{"formula": "Na3AgCl3Br", "sg": "Pm-3m", "xc": "PBEsol", "remark": "without LO-TO splitting", "top optical phonon [cm-1]": 212}
{"formula": "tetragonal Fr₂LiScBr₂Cl₄", "sg": "I4/mmm, tetragonal", "xc": "r²SCAN", "remark": "without LO-TO splitting", "top optical phonon [cm-1]": 291}